Calculated properties

Compound & Symmetry & System & Functional & Remark & Result \\
\hline
In4AsP3 & I-42m & - & HSE06 hybrid DFT & - & magnetic moment 0.00 Bohr magnetons per atom \\
V5GeSi2 & I4/mcm & (310) slab & DFT (PBEsol) & - & specific surface energy 2.58 J m-2 \\
Hg3In2Se6 & R3 & - & HSE06 hybrid DFT & - & computed E_g^dir 0.96 eV; computed E_g (with SOC) 0.83 eV; mass density 6.57 g/cm3; decomposition energy ΔE_d (compound minus competing phases) 13 meV per atom \\
YFe & Cmcm & - & r2SCAN meta-GGA & - & mass density 5.45 g/cm3; decomposition energy ΔE_d (compound minus competing phases) 126 meV per atom; cohesive energy E_c 4.28 eV per atom; DOS at the Fermi level 0.75 per eV per atom \\
Nb2Ge & Pnma & - & r2SCAN meta-GGA & - & mass density 8.35 g/cm3; decomposition energy ΔE_d (compound minus competing phases) -16 meV per atom; cohesive energy E_c 6.08 eV per atom; DOS at the Fermi level 0.37 per eV per atom \\
Sr16CoSc7W8O48 & P1 & - & r²SCAN+U & - & incompressibility 159 GPa \\
UFe4Al8 & I4/mmm & - & r2SCAN meta-GGA & - & G 86 GPa; Young's modulus E 208 GPa \\
Sr7YCu8O16 & I4/mmm & - & r²SCAN+U & - & incompressibility 126 GPa \\
TiSn2O6 & Cmmm & - & HSE06 hybrid DFT & - & computed E_gap 3.33 eV \\
Mg2ZrIn3 & Cmmm & - & r2SCAN meta-GGA & - & mass density 6.17 g/cm3; decomposition energy ΔE_d (compound minus competing phases) 7 meV per atom; cohesive energy E_c 3.01 eV per atom; DOS at the Fermi level 0.31 per eV per atom \\
CdBeTe2 & Pna21 & Cu on Cd's site & r²SCAN+rVV10, against HSE06's band edges & - & acceptor energy level E_A measured from the top of the valence band 0.54 eV; min(E_T − E_V, E_C − E_T) for the deepest defect level 0.54 eV \\
Sr3Lu4O9 & R-3 & - & r²SCAN+rVV10 & - & G 59 GPa; Young's modulus E 153 GPa \\
Ca3InO & Pm-3m & - & r2SCAN meta-GGA & the magnetic order is undecided & max. atomic moment 0.11 μ_B; μ_0M 0.03 T; magnitude of the spin polarization at the Fermi level 9 % \\
Sc4AlN3 & P63/mmc & - & r2SCAN meta-GGA & - & crystal elongation from the Wulff construction 1.37; degree of flatness of the equilibrium particle shape 1; surface area fraction of the dominant form on the equilibrium crystal shape 57 %; surface energy weighted by Wulff facet area fractions 1.649 J m-2; formation energy E_f of 5 nm NPs -1.545 eV per atom; sphericity of the Wulff shape 0.91 \\
Th5Ge3 & P63/mcm & - & r2SCAN meta-GGA & - & magnetic moment 0.00 Bohr magnetons per atom \\
CaSn2O4 & Imma & - & r2SCAN meta-GGA & - & incompressibility 77 GPa \\